Crystal & Space group & System & Theory & Result \\
\hline
MoTeS4 & P2/m & - & OFR2 & density of states within about 0.2 eV of the Fermi energy 0.234 states/eV per atom; degree of spin polarisation around E$_{F}$ 99.02 %; largest local magnetic moment (spin contribution) 1.810 Bohr magnetons \\
NiAs-type AlAs & P63/mmc & +1.2% biaxial strain in the (0001) plane & PBEsol & density of states within about 0.2 eV of the Fermi energy 0.184 states/eV per atom; avg. Fermi velocity v$_{F}$ 7.148 10⁵ m/s; energy relative to the unstrained structure 1.758 meV/atom; mean in-plane stress σ$_{∥}$ (positive = tensile) 1.575 GPa \\
YLa$_{2}$Al & P4/mmm, tetragonal & on the lattice of MgLa2Y & r²SCAN & density of states within about 0.2 eV of the Fermi energy 1.444 states/eV per atom; avg. Fermi velocity v$_{F}$ 2.752 10⁵ m/s \\
Ti3Ru & Immm & -1% biaxial strain in the (001) plane & HLE17 & density of states within about 0.2 eV of the Fermi energy 1.258 states/eV per atom; avg. Fermi velocity v$_{F}$ 2.570 10⁵ m/s \\
Hf2Nb2CN3 & P-3m1 & - & r2SCAN+rVV10 & density of states within about 0.2 eV of the Fermi energy 0.298 states/eV per atom \\
MgNbZn2 & Fm-3m & - & LDA & density of states within about 0.2 eV of the Fermi energy 0.927 states/eV per atom; avg. Fermi velocity v$_{F}$ 2.954 10⁵ m/s \\
Ru$_{5}$TaSi$_{4}$ & P4/mmm, tetragonal & at 8 GPa & r²SCAN & density of states within about 0.2 eV of the Fermi energy 0.330 states/eV per atom \\
PdWTiHf & P4mm, tetragonal & - & PBEsol & density of states within about 0.2 eV of the Fermi energy 0.675 states/eV per atom; avg. Fermi velocity v$_{F}$ 4.013 10⁵ m/s; Hill-averaged shear modulus G$_{H}$ 65.70 GPa; Young's modulus (Voigt–Reuss–Hill average) 175.8 GPa; c$_{11}$ 265.3 GPa; c$_{12}$ 151.1 GPa \\
CoAu$_{2}$Ba$_{2}$O$_{2}$Se$_{2}$ & I4/mmm, tetragonal & - & PBEsol & density of states within about 0.2 eV of the Fermi energy 0.479 states/eV per atom; degree of spin polarisation around E$_{F}$ -75.37 %; largest local magnetic moment (spin contribution) 1.996 Bohr magnetons \\
W$_{3}$Ta$_{2}$Mo & P4/mmm, tetragonal & - & HSE06 & density of states within about 0.2 eV of the Fermi energy 0.384 states/eV per atom \\
Tl$_{4}$SbBi$_{3}$ & P$\bar{4}$3m, cubic & - & PBEsol & density of states within about 0.2 eV of the Fermi energy 0.187 states/eV per atom \\
Ag$_{2}$As & P4/nmm, tetragonal & - & r²SCAN & density of states within about 0.2 eV of the Fermi energy 0.405 states/eV per atom; Drude ħω_p (rms average over x, y and z) 5.557 eV; intraband plasma frequency ω$_{p}$ (E ∥ ab) 5.949 eV; bare c-axis plasma frequency ω$_{p}$,c 4.677 eV; orientation-averaged ρλ product 12.41 10⁻¹⁶ Ω m²; product of resistivity and electron mean free path in the ab plane 11.18 10⁻¹⁶ Ω m² \\
AuFe$_{4}$Zr & F$\bar{4}$3m, cubic & - & HISS & density of states within about 0.2 eV of the Fermi energy 0.402 states/eV per atom; degree of spin polarisation around E$_{F}$ 19.05 %; largest local magnetic moment (spin contribution) 3.110 Bohr magnetons \\
Mo$_{2}$Nb & Cmcm, orthorhombic & at 6 GPa & r²SCAN & density of states within about 0.2 eV of the Fermi energy 0.478 states/eV per atom \\
V2Cr3 & I4/mmm & -0.5% biaxial strain in the (110) plane & HSE06 & density of states within about 0.2 eV of the Fermi energy 0.521 states/eV per atom; energy relative to the unstrained structure 0.510 meV/atom; mean in-plane stress σ$_{∥}$ (positive = tensile) -1.397 GPa \\
SnSi3 & Cmcm & -2% biaxial strain in the (001) plane & LAK & density of states within about 0.2 eV of the Fermi energy 0.056 states/eV per atom \\
SnInAu & P6$_{3}$mc, hexagonal & - & LDA & density of states within about 0.2 eV of the Fermi energy 0.414 states/eV per atom; energy relative to the F$\bar{4}$3m phase 62.62 meV/atom \\
InRu$_{3}$Ta$_{2}$ & P4/mmm, tetragonal & - & r2SCAN+rVV10 & density of states within about 0.2 eV of the Fermi energy 0.652 states/eV per atom \\
ZrCaB$_{4}$ & P6/mmm, hexagonal & - & BEEF-vdW & density of states within about 0.2 eV of the Fermi energy 0.281 states/eV per atom \\
ZnPd$_{7}$ & Fm$\bar{3}$m, cubic & - & LDA & density of states within about 0.2 eV of the Fermi energy 1.546 states/eV per atom \\
Hf2TaNbC4 & Pmm2 & - & vdW-DF3-opt1 & density of states within about 0.2 eV of the Fermi energy 0.292 states/eV per atom \\
AlIn$_{2}$P$_{3}$ & P$\bar{3}$m1, trigonal & -1% biaxial strain in the (0001) plane & PBEsol & density of states within about 0.2 eV of the Fermi energy 0.476 states/eV per atom; Drude ħω_p (rms average over x, y and z) 5.550 eV; intraband plasma frequency ω$_{p}$ (E ∥ ab) 5.496 eV; bare c-axis plasma frequency ω$_{p}$,c 5.658 eV; orientation-averaged ρλ product 11.75 10⁻¹⁶ Ω m²; product of resistivity and electron mean free path in the ab plane 11.89 10⁻¹⁶ Ω m² \\
CdScLaMg & F$\bar{4}$3m, cubic & +1% uniaxial strain along [100] & r2SCAN+D3(BJ) & density of states within about 0.2 eV of the Fermi energy 1.111 states/eV per atom; avg. Fermi velocity v$_{F}$ 2.624 10⁵ m/s; energy relative to the unstrained structure 0.438 meV/atom; σ$_{uniaxial}$ (tensile > 0) 0.586 GPa \\
Pt$_{3}$YP & P4mm, tetragonal & -3% biaxial strain in the (001) plane & HSEsol & density of states within about 0.2 eV of the Fermi energy 0.274 states/eV per atom; energy relative to the unstrained structure 33.76 meV/atom; mean in-plane stress σ$_{∥}$ (positive = tensile) -11.60 GPa \\